Simulation summary

formula & symmetry & theory & optical reflectivity R at 450 nm [%] & optical reflectivity R at 550 nm [%] & optical reflectivity R at 633 nm [%] & optical reflectivity R at 650 nm [%] \\
\hline
Ca-Mg-Ag compound Ca$_{2}$MgAg & P4/mmm, tetragonal & r²SCAN & 58 & 57 & 65 & 66 \\
Ca-Cu-Al compound Ca$_{3}$Cu$_{3}$Al$_{8}$ & C2/m, monoclinic & r²SCAN & 62 & 61 & 63 & 62 \\